Simulation summary

HSE run on tetragonal Nb₁₄WZn (P4/mmm), neutral Nb vacancy (VNb) (site 2 of 5), 32-atom supercell, referenced to the pure elements (remark: doubtful: it includes the strain energy of another functional's geometry) finished: E_form = 2.71 eV
mBEEF run on tetragonal CdZn₄Se₄Te(100) surface (I-4m2), thickness t = 6.2 Å (remark: doubtful: it includes the strain energy of another functional's geometry) finished: γ_surf = 0.34 J/m^2
LDA run on NpS (Fm-3m), (001) surface, 8.1 Å film (remark: doubtful: the cell isn't fully relaxed) finished: net spin moment = 1.99 Bohr magnetons per atom
r²SCAN run on orthorhombic NbC (Amm2) finished: density of states N(E) averaged over approximately EF ± 0.4 eV = 0.720 states/eV per atom, VRH shear modulus G = 94.64 GPa, aggregate Young's modulus Y (VRH) = 255.1 GPa, νH = 0.348, speed of sound (longitudinal, polycrystalline) = 7.348 km/s, transverse sound velocity vt of the polycrystalline aggregate = 3.549 km/s; vs measured: NbC (B1, Fm-3m): shear modulus = 188 GPa (300 K); NbC (Fm-3m): Young's modulus = 580 GPa; NbC (fcc, Fm-3m): Poisson's ratio = 0.21
HSE run on Ba2RuH6 (Fm-3m) finished: theoretical largest energy gap near the Fermi level = 3.199 eV, theoretical HOMO-LUMO gap = 3.199 eV
GGA-PBEsol run on orthorhombic Ag₂TlAsS₄(010) surface (I222), thickness t = 10.1 Å finished: electron affinity (EA) = 4.40 eV
r²SCAN run on LaRu2P2 (I4/mmm), (101) surface, 3.8 Å film finished: density of states N(E) averaged over approximately EF ± 0.2 eV = 0.986 states/eV per atom
LAK run on paramontroseite VO₂, Ru dopant on a vanadium site (Ru_V), doped with 25% ruthenium finished: density of states N(E) averaged over approximately EF ± 0.4 eV = 0.387 states/eV per atom, spin polarization near the Fermi level = 43.84 %, total spin magnetic moment of the cell = 3.867 Bohr magnetons, maximum local spin moment = 1.158 Bohr magnetons
r²SCAN run on Ta5Ga2C3 (R-3m), Li substituting for Ga, 1 in 8 finished: cell length a = 3.101 Å, length of lattice vector c = 48.90 Å, ⟨dNN⟩ (dopant site, 12-fold coordination) = 2.970 Å, atomic volume change ΔΩ/Ω0 = 0.346 %
r²SCAN run on tetragonal Zr₄FeCo (I422), Mo dopant on a Zr site (MoZr), 1 of 16 replaced finished: substitution energy = 0.89 eV
r²SCAN run on Hf₃S₄Se₂, vanadium dopant on a Hf site in a sheet, 1 of 12 replaced finished: VBM depth below vacuum = 6.31 eV
PBEsol+SOC run on monoclinic IrCo₂(001) surface (C2/m), thickness t = 5.8 Å finished: net spin moment = 1.27 Bohr magnetons per atom